Simulation summary

According to LAK on r²SCAN geometries, an O atom (bonded to 3 In; 3.61 Å from the defect) at interstitial H (charge -1; as a hydroxyl; nearest metals Ga at 2.4 Å, Zn at 2.5 Å, Zn at 2.5 Å, Zn at 2.9 Å and Ga at 3.1 Å) in amorphous InGaZnO4 of low density (5.53 g/cm³) (remark: such values missed their lab check; a learned potential made the glass; it may ionize in a larger cell; metals trap two of the electrons, and in HSE06 such forms are almost never as stable as charge +1; includes a lasting rearrangement of the glass) has a ¹⁷O quadrupolar coupling constant C_Q of 3.37 MHz.